Simulation summary

pentlandite nonacobalt octasulfide
functional: DFT-r2SCAN
remark: the magnetic order is undecided
magnetic moment per atom: 0.00 μB/atom

Fe5Co3 in Im-3m, along: 1 0 0
functional: DFT-PBEsol
ideal tensile strength: 13.1 GPa
elongation at peak tensile stress: 12 %

Co5Ga4Ge in P4/mmm
functional: r2SCAN+DMFT at 600 K with a fixed double counting, paramagnetic
energy gap from paramagnetic DMFT: 0.0 eV
highest DMFT-calculated instantaneous local moment along the quantization axis: 1.38 Bohr magnetons
maximum persistent local magnetic moment along one axis in the paramagnetic state (DMFT): 0.31 Bohr magnetons

AgZn2GaS4 in Pmn2_1, (0 1 0) surface plane
functional: DFT-r2SCAN
surface formation energy: 0.44 J m-2